compound & space group & theory & result \\
\hline
MgV$_2$O$_4$ & C2/c, no. 15 & r2SCAN+U & number of 3d electrons per vanadium atom in filled states 3.1; occupied V 3d band centre relative to the VBM -2.60 eV; number of 2p electrons per oxygen atom in filled states 5.2; occupied O 2p band centre relative to the VBM -4.58 eV \\
CsYBeTe3 & Cmcm & r2SCAN+rVV10 & number of 5p electrons per cesium atom in filled states 6.0; occupied Cs 5p band centre relative to the VBM -8.63 eV; number of 4d electrons per yttrium atom in filled states 1.8; number of 5s electrons per tellurium atom in filled states 1.7; occupied Te 5s band centre relative to the VBM -10.58 eV; number of 5p electrons per tellurium atom in filled states 4.6 \\
CaPdGaSn & R3m, no. 160 & r2SCAN & number of 4d electrons per palladium atom in filled states 9.3; occupied Pd 4d band center relative to the Fermi level -3.43 eV; number of 4s electrons per gallium atom in filled states 1.3; occupied Ga 4s band center relative to the Fermi level -6.24 eV; number of 4p electrons per gallium atom in filled states 2.4; occupied Ga 4p band center relative to the Fermi level -2.73 eV \\
Rb2AuAs & Cmcm & r2SCAN+rVV10 & number of 4p electrons per arsenic atom in filled states 4.4; occupied As 4p band centre relative to the VBM -1.64 eV \\
Hf$_2$PdPt$_9$ & P4/mmm, no. 123 & r2SCAN & number of 5d electrons per hafnium atom in filled states 2.9; occupied Hf 5d band center relative to the Fermi level -3.92 eV; number of 4d electrons per palladium atom in filled states 9.2; occupied Pd 4d band center relative to the Fermi level -2.44 eV; number of 5d electrons per platinum atom in filled states 8.9; occupied Pt 5d band center relative to the Fermi level -3.53 eV \\
RbSm(CO$_3$)$_2$ & C2/c, no. 15 & r2SCAN & number of 2p electrons per oxygen atom in filled states 4.8; occupied O 2p band centre relative to the VBM -2.97 eV \\
TiMo$_4$Cr & C2/m, no. 12 & r2SCAN & number of 3d electrons per titanium atom in filled states 2.8; occupied Ti 3d band center relative to the Fermi level -1.80 eV; number of 4d electrons per molybdenum atom in filled states 5.2; occupied Mo 4d band center relative to the Fermi level -2.54 eV; number of 3d electrons per chromium atom in filled states 5.1; occupied Cr 3d band center relative to the Fermi level -1.77 eV \\
LaGdO$_2$Te & I4mm, no. 107 & r2SCAN & number of 4f electrons per gadolinium atom in filled states 7.1; occupied Gd 4f band centre relative to the VBM -4.49 eV; number of 2p electrons per oxygen atom in filled states 4.7; occupied O 2p band centre relative to the VBM -3.59 eV; number of 5s electrons per tellurium atom in filled states 1.7; occupied Te 5s band centre relative to the VBM -10.13 eV \\